DFT results

With PBEsol ΔSCF on r2SCAN+rVV10 geometries, we obtain for a Br atom (bonded to Al and 2 Ni of the surface) of adsorbed atomic Br on bare NiAl(110) (coverage 1.08 per nm²) (remark: not checked against measurements) a ΔBE(Br 3d5/2) vs. Br bonded to H in HBr(g) (adsorbate-free surface work function Φ added) of -3.26 eV.

Calculations on As on W's site in 2H-WS2 [P63/mmc] (with the pure elements as reservoirs) with rev-vdW-DF2 with HSE06 band edges (remark: not checked against measurements) yield a formation energy ΔEf with the Fermi level at the center of the bandgap of 4.82 eV and an equilibrium charge state for a mid-gap Fermi level of -1 e.

With r2SCAN meta-GGA, we obtain for an O atom (bonded to 1 Ga and 2 Zn; 2.87 Å from the defect) at an O vacancy holding one H (charge -1; as H on metal; the missing O was bonded to 1 In and 2 Zn; nearest metals Zn at 1.8 Å, In at 2.1 Å, Zn at 2.8 Å, Zn at 2.8 Å and Zn at 3.0 Å) in amorphous In-Ga-Zn oxide (In:Ga:Zn = 1:3:6) (remark: not checked against measurements; a learned potential made the glass; it may ionize in a larger cell; metals trap two of the electrons, and in HSE06 such forms are almost never as stable as charge +1; without the cell's charged background, about 0.2 eV higher per unit of positive charge; with the core hole its sign may differ) an initial-state oxygen 1s core-electron binding energy minus its mean value in the film without defects of -0.38 eV and an initial-state ΔBE(O 1s) vs. the same atom without the defect of -0.02 eV.

Calculations on a Cl atom (bonded to In; one of 3 alike) of intact adsorbed InCl3 on (0001)-oriented β-Si₃N₄ with surface concentrations of 6.0 × 10¹⁴ NH₂/cm² and 6.0 × 10¹⁴ NH/cm² (adsorption density 0.67 nm⁻²) with r2SCAN+rVV10 yield a bonded Cl–In distance of 2.36 angstrom and a perpendicular height above the outermost heavy atom of the adsorbate-free substrate of 2.7 angstrom.

With r2SCAN ΔSCF on r2SCAN+rVV10 geometries, we obtain for a C atom (in C2H5N; bonded to 3 H and N) of reacted Ta(NMe2)5 (split into C8H24N4Ta (on Al and Ru), C2H5N (on Al and Ru) and H (on Ru)) on clean (110)-oriented RuAl surface (adsorption density 1.00 nm⁻²) (remark: its lab check passed, but had no case like this; other products may be lower) a C 1s binding energy (referenced to the Fermi level, calibrated to one measured line) of 285.77 eV.

Calculations on MoH⁻ formation from gaseous MoH(CO) by electron-induced dipolar dissociation with loss of CO⁺ with PBE0-D3(BJ)//ωB97X-D3(BJ) (remark: not checked against measurements; a ground state's spin is unsure) yield a minimum energy thermochemically required for the reaction at 0 K of 14.61 eV.

Calculations on the reaction C5H9O2* + H* → tBuCOOH at a full inhibitor layer of pivalic acid (bound by tBuCOOH + OH* → C5H9O2* + H2O; 3.6 per nm²) on amorphous Al2O3 with 7.2 OH per nm² (1.11 nm² cell) with transition-state theory on rev-vdW-DF2//r2SCAN+rVV10 (remark: r2SCAN+rVV10 missed its lab check on layers' densities and losses; one patch of a glass that a learned potential made; the loss may only thin the layer; the slab has a lower form) yield a log10(net TOF / s⁻¹) at 150 °C, without competing reactions of 3.2, a log10(net TOF / s⁻¹) at 250 °C, without competing reactions of 5.8, a log10(net TOF / s⁻¹) at 350 °C, without competing reactions of 7.2 and a log10(net TOF / s⁻¹) at 450 °C, without competing reactions of 8.1.

Calculations on interstitial B in wurtzite AlN [P63mc] with DD-RSH-CAM yield a dNN(B–N) at q = -3 of 1.57 angstrom.

With r2SCAN ΔSCF on HSE06 geometries, we obtain for the mean line of the regular O atoms inside the amorphous HfO2 in a stack of amorphous HfO₂/amorphous Al₂O₃ heterostructure (remark: one small model of the interface) an O 1s core level to amorphous HfO₂ VBM energy separation (calibrated to one measured peak) of 528.19 eV.

With dielectric-dependent r2SCAN hybrid on r2SCAN geometries, we obtain for the 90° Lomer dislocation in SeZn [F-43m, No. 216] (b = 1/2⟨110⟩, line direction ⟨110⟩, slip plane (001), lowest-energy core found, periodic dislocation dipole, core separation 19 Å) (remark: the same calculation in HSE06 missed its lab check; the crystal between the cell's cores is strongly sheared) a highest occupied level relative to the bulk VBM, over both cores (bulk band gap 2.83 eV) of 1.08 eV and a lowest empty electronic level of the two cores, referenced to the bulk Ev (Eg,bulk = 2.83 eV) of 2.27 eV.

With PBEsol + dilute-defect thermodynamics, we obtain for Ptᵢ in Al₃Pt₂ [P-3m1, No. 164] (remark: not checked against measurements) an effective defect formation energy in the stoichiometric compound at low temperature of 1.24 eV.

Calculations on Si adatom on Ru(10-15) with rev-vdW-DF2 (remark: this method missed its lab check) yield a formation energy relative to SiH₄(g) and H₂(g) of -2.31 eV.

With DFT (PBEsol), we obtain for Zrᵢ in Al₃Zr [I4/mmm, No. 139] (ZrAl3 prototype, tI16) (remark: the same calculation in r2SCAN missed its lab check on diffusion in compounds; its lowest form is Zr on Al's site plus Al interstitial; a lower path may exist) an Em along c of 4.12 eV, an activation energy for diffusion along c (formation + migration), stoichiometric crystal at 300 °C of 7.87 eV and a saddle-point energy relative to the unreconstructed defect, along c of 3.94 eV.

With DFT-LDA, we obtain for perovskite-type CaZrO₃ (epitaxial (001) film, -1% in-plane biaxial strain, P21/m symmetry, axes apc ≤ bpc) (remark: the same calculation in r2SCAN+rVV10 missed its lab check; r2SCAN+rVV10 missed a lab check of how strain shifts anatase's soft mode) a frequency of the soft mode polarized along a of 198 cm-1, a soft-mode frequency (E ∥ b) of 91 cm-1, a frequency of the soft mode polarized along c of 126 cm-1, a fractional soft-mode contribution to ε_ion along a of 0.15, a relative weight of the soft mode in the phonon part of the permittivity (E ∥ b) of 0.42 and a fraction of the c-axis ionic permittivity due to the soft mode of 0.16.

Calculations on the gas-phase reaction GeF4(NH2Me) → GeF4 + MeNH2 with a collision-limit estimate on r2SCAN-D4//PBE0-D3(BJ) (remark: not checked against measurements) yield a log10 of an upper bound on the high-pressure rate constant in s⁻¹ at 200 °C of 7.6, a log10 of an upper bound on the high-pressure rate constant in s⁻¹ at 300 °C of 9.3 and a log10 of an upper bound on the high-pressure rate constant in s⁻¹ at 400 °C of 10.6.

With ωB97M-V/SMD//B3LYP-D4, we obtain for the intermediate in the aqueous cleavage of the Si-H bond of Si(OSiH3)3-H (a cluster model of silicon's native oxide) by water (helped by F⁻) (3 further explicit waters, etchant at 1 mol/L, associative path; at this point: adduct) a Wiberg bond index of the Si–H bond to the leaving group of 0.80, an IAO atomic charge at the Si centre of 1.61 e and a partial charge on the leaving hydrogen from intrinsic atomic orbital analysis of -0.25 e.

With RPBE ΔSCF on r2SCAN+rVV10 geometries, we obtain for a C atom (bonded to 3 H and C; one of 9 alike) of gaseous tris(tert-butyl)gallium (Ga(tBu)3) (isolated gas-phase molecule) (remark: its lab check passed, but lacked some of these elements) a C 1s binding energy (referenced to the vacuum level, calibrated to one measured line) of 289.94 eV and a ΔBE(C 1s) vs. gas-phase CH₄ (reference C bonded to 4 H) of -0.90 eV.

With r2SCAN meta-GGA, we obtain for a Ga atom (neighbours O at 1.83, 1.94, 2.04 and 2.10 Å; nearest metal Ga at 2.71 Å; 1.73 Å from the defect) with the most spin in its sphere at an O vacancy (charge +1; the missing O was bonded to 1 In and 2 Ga; nearest metals Ga at 1.7 Å, Ga at 1.7 Å, In at 2.6 Å, In at 3.6 Å and In at 3.9 Å) in In-Ga-O in the amorphous phase (In:Ga at. ratio 1:1) (remark: a learned potential made the glass; this form is never the stable one in HSE06) a s-like net spin within the atom's PAW radius of 0.070 electrons, an α minus β p-electron population in the atom's PAW sphere of 0.084 electrons and a d-projected spin population within the atomic PAW sphere of 0.009 electrons.

Calculations on a short-circuited SrMoO₃/PbZr₀.₅Ti₀.₅O₃/SrMoO₃ (001) capacitor with a tetragonal P4mm film and MoO₂-terminated electrodes (17 cation planes thick, ending in PbO, ordered alloy, cubic perovskite SrMoO3 strained to fit the film, abrupt single-domain model) with TASK on r2SCAN+rVV10 geometries (remark: not checked against measurements; sensitive to spin; carriers spilled into the film in r2SCAN+rVV10, so barriers and fields reflect a pinned band edge, not the interface) yield a normal component of the electric field within the film (negative if directed against the polarisation) of -4.5 MV/cm.

With DFT (PBEsol), we obtain for perovskite PbTiO3 ((001) film at -3% biaxial strain, space group P4mm) (remark: not checked against measurements; functionals give different forms of the perovskite cell) a lowest optical phonon frequency ω(Γ) for the 20-atom cell with no LO-TO correction of 51 cm-1 and a highest Γ-point optical phonon frequency (20-atom cell, without LO-TO splitting) of 829 cm-1.

Calculations on gaseous 1-C4H8⁺ (doublet, cation of: 1-butene) with ωB97X-D3(BJ) yield a zero-point energy of 2.879 eV.

Calculations on gaseous NbOBr2 (name: dibromooxoniobium) with CCSD(T)//ωB97X-D3(BJ) (remark: not checked against measurements) yield a vertical ionisation energy (VIE) of 8.80 eV, an adiabatic IE of 8.48 eV, an EA_v of 1.93 eV, an adiabatic electron affinity EA_ad of 2.24 eV and an anion vertical detachment energy of 2.43 eV.

Calculations on the gas-phase ion-pair formation e⁻ + Y(vinyl)Cl2 → Y(vinyl)Cl⁺ + Cl⁻ + e⁻ with B2GP-PLYP-D3(BJ)//ωB97X-D3(BJ) (remark: not checked against measurements) yield a minimum energy thermochemically required for the reaction at 0 K of 7.83 eV.

Calculations on a free-standing (100) film of 5 cation layers cut from antipolar orthorhombic (Pbca) ZrO2 (indexed on a 10.1 × 5.3 × 5.1 Å cell, bare) with r2SCAN+rVV10 (remark: not checked against measurements; it may have no barrier to the lower form; only metastable; the k-mesh can miss a band edge) yield a bulk-referenced EA on the higher-vacuum-level side of the slab of 3.40 eV and an E_vac − E_CBM(bulk) at the face with the lower vacuum level of 3.33 eV.

Calculations on S-site Sb in free-standing 2H-MoS₂ single layer with HSE06 hybrid DFT (remark: such sites, shapes and spins missed their lab check) yield a total magnetic moment (spin only) in charge state +1 of 2 μB, a minimum Sb–Mo distance for defect charge +1 of 2.83 angstrom, a Bader charge of the Sb atom in charge state +1 of 0.39 e, a total magnetic moment (spin only) in charge state 0 of 1 μB, a minimum Sb–Mo distance for defect charge 0 of 2.75 angstrom and a Bader charge of the Sb atom in charge state 0 of 0.25 e.

With r2SCAN meta-GGA, we obtain for C15 HfNi₂ [Fd-3m, No. 227] (r2SCAN-relaxed structure) a vF (Fermi-surface average) of 3.17 ×10⁵ m/s.

With transition-state theory on RPBE//r2SCAN+rVV10, we obtain for the etch step *Ga + *OH + HF(g) + HF(g) → *Ga-F + HF(g) + H2O(g) (HF turning OH into H2O, with a second HF as the proton's relay) on GaN(10-10), with one OH on each top Ga and one H on each top N (0.99 nm² cell) (remark: not checked against measurements; a higher saddle may lie on the way; the products lie above the transition state; the saddle covers only a later part of the step) a log₁₀[k(25 °C)/s⁻¹] for crossing the barrier from the path's starting point of 7.0, a log₁₀[k(250 °C)/s⁻¹] for crossing the barrier from the path's starting point of 9.2 and a log₁₀[k(600 °C)/s⁻¹] for crossing the barrier from the path's starting point of 10.3.

With ωB97X-D3(BJ), we obtain for gaseous MoO2(NH2)⁺ (singlet, cation of: amidodioxomolybdenum) a zero-point energy of 0.896 eV, a lowest harmonic vibrational wavenumber of 221 cm-1 and a largest harmonic wavenumber of 3595 cm-1.

With optB88-vdW//rev-vdW-DF2, we obtain for WOCl₄(ads) on W(110) (remark: the same calculation in rev-vdW-DF2 missed its lab check; some starts fell apart, so it may be short-lived) an adsorption energy ΔE_ads (exothermic negative) of -4.64 eV and a formation energy relative to W(s), HCl(g), H₂O(g) and H₂(g) of -6.36 eV.

With r2SCAN+rVV10, we obtain for the reaction Sb (adatom) + Si (top layer) → Sb (top layer) + Si (adatom) (an adatom's exchange into the top layer) on clean Si(001)-2×1 (2.36 nm² cell) (remark: not checked against measurements; a bare dimer is flat rather than buckled in some state; its electronic state is in doubt; other bonds change too) an energy barrier of 1.77 eV and a barrier for the reverse reaction of 1.58 eV.

With rev-vdW-DF2, we obtain for MoOCl₄ adsorbed on the Mo(110) surface precovered with 10.7 × 10^14 Si atoms/cm² (surface cell area 1.12 nm²) (remark: this method missed its lab check on clean surfaces; the surface itself rearranges; an adsorbed state may be short-lived; it may split as it lands; a ligand has nearly left the adsorbed molecule) an adsorption energy ΔE_ads (exothermic negative) of -2.56 eV and an adsorption energy penalty vs. the clean surface (positive = weaker binding) of 3.52 eV.

Calculations on Si [Fd-3m] (under a constant hydrostatic pressure of 8 GPa, in tension along [100], other stresses relaxed, stress and strain counted from the hydrostatic state) with r2SCAN meta-GGA yield a lateral strain ε_lat parallel to [010] at 1% axial extension of -0.3 %, a lateral strain ε_lat parallel to [010] at 2.5% axial extension of -0.8 %, a lateral strain ε_lat parallel to [010] at 5% axial extension of -1.5 %, a lateral strain ε_lat parallel to [010] at 7.5% axial extension of -2.1 %, a lateral strain ε_lat parallel to [010] at 10% axial extension of -2.7 % and a lateral strain ε_lat parallel to [010] at 12.5% axial extension of -3.3 %.